{"formula": "SnCa₇Ge₁₂O₃₂", "sg": "Cm", "xc": "HSE06", "E_form [eV/atom]": -2.12}
{"formula": "NbCo5", "sg": "P4/mmm", "xc": "r²SCAN", "E_form [eV/atom]": 0.01}